Calculated properties

Rh5Zn, (101) film, about 10 Å thick ({331} on the underlying cubic axes), with Co for the outermost Rh / r2SCAN (remark: doubtful) / vacuum work function 4.4 eV
Sr2PdIn2, (001) film, about 11 Å thick (on the ordered crystal's own axes), with Al for the outermost In / r2SCAN / vacuum work function 2.9 eV
Nb3Ru in Immm, (010) surface, 9.0 Å film / optPBE-vdW / vacuum work function 4.6 eV
(010)-oriented ZrPdSn surface in Pnma, 9.0 Å film / HSE06 / vacuum work function 4.4 eV
TaMo4S10 in Cm, sheet, 1 layer / rVV10 / vacuum work function 5.9 eV
(110)-oriented Pt4Au surface in I4/m, 13.3 Å film / PBEsol / vacuum work function 5.4 eV
(10-10)-oriented Y3PdIn2Al3 surface in P-62m, 12.3 Å film / vdW-DF3-opt2 / vacuum work function 3.7 eV
(110)-oriented Rh3Ni surface in Pmmm, 10.8 Å film / r2SCAN / vacuum work function 5.1 eV